The (110) surface plane of Ca2ZnSi2O7 in P-42_1m, no. 113 (Ca-terminated, with 2 O beneath, from the bulk band edges) was studied in r2SCAN, where its ionization potential equals 6.2 eV.
The (001) surface plane of yttrium orthochromite in Pnma, no. 62 (O-terminated, with 2 O and Y beneath, from the bulk band edges) was studied in HSE06, where its ionization potential equals 5.7 eV.
The (001) surface plane of HfVO4 in C2/m, no. 12 (O-terminated, with O and HfV beneath, from the bulk band edges) was studied in HSE06, where its ionization potential equals 7.0 eV.
Within r2SCAN, the (001) surface plane of Ba2ZnF6 in Cmce, no. 64 (terminated by a half-occupied layer of F, with F beneath, from the bulk band edges) is found to have an ionization potential of 7.3 eV.
The (010) surface plane of NaMnF4 in P2_1/c, no. 14 (F-terminated, with F and NaMn beneath, from the bulk band edges) was studied in HSE06, where its ionization potential equals 8.8 eV.
Within HSE06, the (11-20) surface of Ba4HfO6 in R-3c (ending in 2 Ba over 2 O, from the bulk band edges) is found to have an ionization potential of 4.2 eV.
Within r2SCAN+U, the (110) surface plane of LiMnVF6 in P4_2nm, no. 102 (F-terminated, with 2 F beneath, from the bulk band edges) is found to have an ionization potential of 7.2 eV.
The (11-20) surface plane of Zn2ScSbO6 in R3, no. 146 (terminated by 2 O, with O beneath, from the bulk band edges) was studied in HSE06, where its ionization potential equals 8.3 eV.
Within HSE06, the (010) surface plane of InMoO4 in Cmmm, no. 65 (O-terminated, with InMoO2 beneath, from the bulk band edges) is found to have an ionization potential of 6.5 eV.
Within HSE06, the (10-2) surface of CaZrGeO5 in P-1 (ending in O over O and O, from the bulk band edges) is found to have an ionization potential of 8.9 eV.
The (112) surface plane of Ba4P2O in I4/mmm, no. 139 (terminated by a half-occupied layer of Ba, with Ba beneath, from the bulk band edges) was studied in HSE06, where its ionization potential equals 2.4 eV.
The (100) surface plane of Ca2Hf3O8 in C2/m, no. 12 (Ca-terminated, with 4 O beneath, from the bulk band edges) was studied in r2SCAN, where its ionization potential equals 4.5 eV.
The (001) surface plane of potassamide in P2_1/m, no. 11 (terminated by 2 H, with N beneath, from the bulk band edges) was studied in HSE06, where its ionization potential equals 4.6 eV.
Within HSE06, the (100) surface plane of ordered MgTe0.25Se0.5S0.25 in P-4m2, no. 115 (Mg2Se2-terminated, with Mg2TeS beneath, from the bulk band edges) is found to have an ionization potential of 6.0 eV.
The (010) surface of TlGaI4 in P21/c (ending in I (out of GaI) over I, I, Ga (out of GaI), I, Tl, Tl, I, GaI, I, I, I, I, GaI and I, from the bulk band edges) was studied in HSE06, where its ionization potential equals 6.9 eV.
Within HSE06, the (100) surface plane of La3NS3 in Pnma, no. 62 (LaS-terminated, with S beneath, from the bulk band edges) is found to have an ionization potential of 5.2 eV.